Computed values

At the PBEsol+D3(BJ) level, zinc blende InP (F4̄3m, No. 216) (+0.5% biaxial strain in the (001) plane) shows a lowest q = 0 optical phonon frequency ν_opt (minus sign if imaginary) of 308.2 cm-1.

According to PET-OMat-S (machine-learned potential), RuTaN₂ (P6̄m2, No. 187) has a lowest q = 0 optical phonon frequency ν_opt (minus sign if imaginary) of -168.0 cm-1.

According to SevenNet-0 (machine-learned potential), TiBaTe₂H₂ (Pmm2, No. 25) (+2.25% biaxial strain in the (100) plane) has a lowest q = 0 optical phonon frequency ν_opt (minus sign if imaginary) of -84.42 cm-1.

At the GFN1-xTB (tight binding) level, TaSi₃C₂Ge₂ (P3m1, No. 156) shows a lowest q = 0 optical phonon frequency ν_opt (minus sign if imaginary) of 43.48 cm-1.

At the DFT-PBE level, rock salt ZnO (+3% biaxial strain in the (001) plane) shows a lowest q = 0 optical phonon frequency ν_opt (minus sign if imaginary) of 86.16 cm-1 and an average electronic part of the relative permittivity of 5.633. In experiments on unstrained ZnO (P63mc), the electronic permittivity is 3.73.

At the BLYP level, Pd2Si (Fm-3m) (+1% biaxial strain in the (001) plane) shows a lowest q = 0 optical phonon frequency ν_opt (minus sign if imaginary) of 147.0 cm-1.

At the GFN1-xTB (tight binding) level, 2H-WS₂ (P6₃/mmc, No. 194) shows a lowest q = 0 optical phonon frequency ν_opt (minus sign if imaginary) of 23.56 cm-1.

According to SevenNet-0 (machine-learned potential), SnS₂ (Fd3̄m, No. 227) has a lowest q = 0 optical phonon frequency ν_opt (minus sign if imaginary) of 45.10 cm-1.

According to SevenNet-l3i5 (machine-learned potential), Ga4PAsSb2 (R3m) has a lowest q = 0 optical phonon frequency ν_opt (minus sign if imaginary) of 38.21 cm-1.

At the PBE+D3 level, alpha-GaN shows a lowest q = 0 optical phonon frequency ν_opt (minus sign if imaginary) of 132.7 cm-1.

According to MACE-MPA-0 (machine-learned potential), TiSc₂ZnO₆ (R3, No. 146) has a lowest q = 0 optical phonon frequency ν_opt (minus sign if imaginary) of 83.11 cm-1.

According to DFT-PBE, a sheet of PtSe2 (+1% biaxial strain in its plane) has a lowest q = 0 optical phonon frequency ν_opt (minus sign if imaginary) of 169.0 cm-1.